First-principles data

DFT (PBEsol) run on Fe11Si (space group Cmmm), (010) surface, 5.9 Å film finished: work function = 5.14 eV
DFT (r2SCAN) run on (010) SrY2Ni4Ga2 surface (space group C2/m), 6.1 Å thick finished: work function = 3.25 eV
DFT (LDA) run on (10-10) CoIn6Bi2 surface (space group P-62m), 13.8 Å thick finished: work function = 4.47 eV
hybrid DFT (HSE06) run on Au2In2Bi (space group Cmc21), (100) surface, 8.6 Å film finished: work function = 4.23 eV
hybrid DFT (HSE06) run on (010) Pt3Cu2In surface (space group Cmmm), 6.0 Å thick finished: work function = 4.92 eV
BEEF-vdW run on (10-10) Ca3ZnAl3Ge2 surface (space group P-62m), 12.1 Å thick finished: work function = 3.06 eV
hybrid DFT (HSE06) run on (10-10) D019 Ti3Sn surface, 10.1 Å thick finished: work function = 4.41 eV
DFT (LDA) run on (010) Y5CS5 surface (space group C2/m), 8.1 Å thick finished: work function = 3.49 eV